Computed values

[r2SCAN+rVV10] rhombohedral BiI₃: highest phonon frequency ω_max = 151 cm⁻¹, highest zone-center longitudinal optical phonon frequency = 151 cm⁻¹, mean phonon frequency = 73 cm⁻¹, Debye temperature from the mean phonon frequency = 139 K, maximum phonon gap = 10 cm⁻¹, zero-point energy (ZPE) = 13.5 meV atom⁻¹
[DFT (r2SCAN)] YAsP4 [P21/m], at 600 K: third-order force as a percentage of the second-order force for classical thermal displacements = 23, % of heat-carrying phonon scattering from 4ph processes = 7, coherence contribution to lattice thermal conductivity in percent = 3
[r2SCAN + spin-orbit coupling] orthorhombic Sr₃Al₂Ge₂ [Immm, orthorhombic] (remark: The undoped crystal's own electrons and holes change the coefficient by 10 μV/K or more up to 10²¹ per cm³ at 300 K, up to 10²¹ at 600 K and up to 10²¹ at 900 K, and the second set's often at heavier doping and lower temperature too. Those values, of which some even have their sign reversed, hang on the overlap, and on giving electrons and holes the same relaxation time. r2SCAN can close a real gap. HSE06 gives these bands no gap): ni at 300 K = 2.1e+21 cm⁻³, ni at 600 K = 2.1e+21 cm⁻³, ni at 900 K = 2.1e+21 cm⁻³
[r2SCAN+U] rhombohedral FeCrF₆ [R-3, rhombohedral]: formation energy per atom = -2.8 eV/atom
[DFT (r2SCAN)] orthorhombic BaVN₂ [Cmce, orthorhombic]: rms vibrational amplitude of N in the a direction at 298 K = 0.100 Å, rms vibrational amplitude of N in the b direction at 298 K = 0.107 Å, rms thermal displacement of N atoms parallel to c at 298 K = 0.091 Å
[HSE06 + spin-orbit coupling] CsB9H14 [P-1], holes (remark: The holes are so heavy that they may hop rather than move in bands, which the calculation assumes): Seebeck coefficient at 600 K and a carrier concentration of 1e+18 cm⁻³ = 770 uV/K, Seebeck coefficient at 600 K and a carrier concentration of 1e+19 cm⁻³ = 572 uV/K, Seebeck coefficient at 600 K and a carrier concentration of 1e+20 cm⁻³ = 372 uV/K, Seebeck coefficient at 600 K and a carrier concentration of 1e+21 cm⁻³ = 167 uV/K
[HSE06 + spin-orbit coupling] orthorhombic ordered Sn₀.₅Ge₀.₅S [Pmc2₁, orthorhombic], holes: highest power factor normalised by the relaxation time at 300 K with a Seebeck coefficient of magnitude no less than 100 microvolts per K = 3.3 ×10¹⁰ W/(m K² s)
[r2SCAN+U and HSE06] cubic Hg₂Ni₂OF₆ [Fd-3m, cubic]: static k value = 8